Computed values

PBEsol on HSE06 geometries run on hexagonal lanthanum oxide, Si–vacancy defect pair (SiLa–VO), charge 0, spin 1/2, on the O site with 4 La at a mean 2.39 Å, about Cs symmetry, nucleus: La with 7 O at 2.33 to 2.77 Å, 3.85 Å from the atom with the most spin, mean of 2 alike (remark: hardly checked against measurements for such a metal; this charge is never the stable one; the orbital term is left out, and may be large; the isotropic part lacks core polarization) finished: isotropic ¹³⁹La hyperfine coupling a = 16.7 MHz, axial ¹³⁹La hyperfine coupling b (A∥ = a + 2b) = -0.32 MHz